[r2SCAN meta-GGA] AgPtInO4 (No. 74): me* = 0.48 m_e